Simulation summary

1. Tl3CdF5 [P4/nmm]: r²SCAN+rVV10 ρ_calc 8.19 g cm⁻³, ΔE vs. competing phases 19 meV/atom, energy of cohesion 3.51 eV per atom